At the scalar-relativistic ωB97M-V level, the cobalt–tungsten neutral-atom pair in isolation (lowest-energy state found, zero impact parameter, as a function of c.m. collision energy) (remark: not checked against measurements; lacks spin-orbit coupling, which matters here) shows a r_min(E = 1 eV) of 1.764 angstrom, a r_min(E = 3 eV) of 1.627 angstrom, a r_min(E = 10 eV) of 1.449 angstrom, a r_min(E = 30 eV) of 1.266 angstrom and a r_min(E = 100 eV) of 1.048 angstrom.

At the scalar-relativistic ωB97M-V level, an isolated pair of neutral As and Au atoms (lowest electronic state found, head-on collision, by centre-of-mass energy) (remark: not checked against measurements) shows a r_min(E = 1 eV) of 1.859 angstrom, a r_min(E = 3 eV) of 1.774 angstrom, a r_min(E = 10 eV) of 1.612 angstrom, a r_min(E = 30 eV) of 1.409 angstrom, a r_min(E = 100 eV) of 1.159 angstrom and a r_min(E = 300 eV) of 0.927 angstrom.

At the scalar-relativistic ωB97M-V level, the bromine–cadmium neutral-atom pair in isolation (lowest-energy state found, zero impact parameter, as a function of c.m. collision energy) (remark: not checked against measurements) shows a r_min(E = 1 eV) of 1.963 angstrom, a r_min(E = 3 eV) of 1.857 angstrom, a r_min(E = 10 eV) of 1.660 angstrom, a r_min(E = 30 eV) of 1.423 angstrom, a r_min(E = 100 eV) of 1.143 angstrom and a r_min(E = 300 eV) of 0.908 angstrom.

At the scalar-relativistic Hartree-Fock level, the xenon–lutetium neutral-atom pair in isolation (lowest-energy state found, zero impact parameter, as a function of c.m. collision energy) (remark: not checked against measurements) shows a r_min(E = 1000 eV) of 0.744 angstrom and a r_min(E = 3000 eV) of 0.548 angstrom.

At the scalar-relativistic Hartree-Fock level, the neon–osmium neutral-atom pair in isolation (lowest-energy state found, zero impact parameter, as a function of c.m. collision energy) (remark: not checked against measurements; lacks spin-orbit coupling, which matters here) shows a r_min(E = 1 eV) of 2.222 angstrom, a r_min(E = 3 eV) of 1.837 angstrom, a r_min(E = 10 eV) of 1.513 angstrom, a r_min(E = 30 eV) of 1.239 angstrom and a r_min(E = 100 eV) of 0.961 angstrom.

According to scalar-relativistic ωB97M-V, an isolated pair of neutral Ag and Sn atoms (lowest electronic state found, head-on collision, by centre-of-mass energy) (remark: not checked against measurements) has a r_min(E = 1 eV) of 2.044 angstrom, a r_min(E = 3 eV) of 1.930 angstrom, a r_min(E = 10 eV) of 1.729 angstrom, a r_min(E = 30 eV) of 1.498 angstrom, a r_min(E = 100 eV) of 1.229 angstrom and a r_min(E = 300 eV) of 0.973 angstrom.

According to scalar-relativistic r²SCAN, the lanthanum–tantalum neutral-atom pair in isolation (lowest-energy state found, zero impact parameter, as a function of c.m. collision energy) (remark: not checked against measurements) has a r_min(E = 1000 eV) of 0.753 angstrom and a r_min(E = 3000 eV) of 0.557 angstrom.

According to scalar-relativistic Hartree-Fock, the nitrogen–scandium neutral-atom pair in isolation (lowest-energy state found, zero impact parameter, as a function of c.m. collision energy) (remark: not checked against measurements) has a r_min(E = 3 eV) of 1.372 angstrom, a r_min(E = 10 eV) of 1.158 angstrom, a r_min(E = 30 eV) of 0.948 angstrom, a r_min(E = 100 eV) of 0.735 angstrom, a r_min(E = 1000 eV) of 0.3423 angstrom and a r_min(E = 3000 eV) of 0.2092 angstrom.